DFT results

* filled skutterudite LaFe₄P₁₂, As_P center, substitution level 1/24: r2SCAN meta-GGA (remark: doubtful: it includes the strain energy of another functional's geometry) ΔE_sub 0.50 eV
* MgHg₂STe₂ (P3m1), vanadium substitutional on Mg, substitution level 1/4: r2SCAN meta-GGA ΔE_sub 1.57 eV
* Au₂Cu (P-3m1), Zn_Au center, substitution level 1/18: AM05 (remark: doubtful: it includes the strain energy of another functional's geometry) ΔE_sub -0.44 eV
* orthorhombic magnesium silicon nitride (Pna2₁), Cu_Mg center, substitution level 1/8: DFT (PBEsol) ΔE_sub 3.71 eV
* Ti₄AlGeC₂ (P-6m2), Cd_Al center, biaxially strained by -1.2% in the ordered crystal's own (0001) plane, 1 out of 4: PET-OMat-S (machine-learned potential) ΔE_sub 0.91 eV
* hexagonal pentavanadium trisilicide, Mo_V center (8-fold site), substitution level 1/20: DFT (PBE) ΔE_sub 0.62 eV
* ordered Sn₀.₂₅Si₀.₇₅C (P-43m), P_Sn center, substitution level 1/4: r2SCAN meta-GGA (remark: doubtful: it includes the strain energy of another functional's geometry) ΔE_sub -1.25 eV
* α-aluminum fluoride (R-3c), Ga_Al center, substitution level 1/8: r2SCAN meta-GGA (remark: doubtful) ΔE_sub 4.12 eV
* ordered W₀.₅Mo₀.₅SSe (P3m1), Bi_Se center (site 1 of 4), substitution level 1/12: PBE+D3(BJ) ΔE_sub 2.06 eV
* ordered W₀.₇₅Mo₀.₂₅Si₂ (Pmmm), Ge_Si center (next to 1 Mo, 5 Si and 4 W), substitution level 1/16: PET-OMat-S (machine-learned potential) ΔE_sub 0.75 eV
* ordered In₀.₂₅Ga₀.₇₅Se, Hg_In center in a sheet, substitution level 1/4: DFT (PBE) ΔE_sub 1.41 eV
* ordered TiPtGe₀.₅Si₀.₅ (R3m), B_Si center, substitution level 1/4: DFT (PBEsol) ΔE_sub 3.13 eV
* ordered HfS₀.₂₅Se₁.₅Te₀.₂₅ (Pm), P_Se center (site 4 of 6), substitution level 1/12: SevenNet-0+D3(BJ) (machine-learned potential) ΔE_sub 1.38 eV
* PtCuAsS2 (Cmc21), Ni substituting for Pt, 1 in 6: MACE-MPA-0 (machine-learned potential) ΔE_sub 0.68 eV
* ordered Ge₀.₄Si₀.₆ (C2/m), Bi_Ge center (next to 3 Ge and 1 Si), substitution level 1/12: optB88-vdW (remark: doubtful: it includes the strain energy of another functional's geometry) ΔE_sub 1.66 eV
* niobium nitride (NbN) (I4₁md), Si_N center, substitution level 1/18: PET-OMat-S (machine-learned potential) ΔE_sub 4.49 eV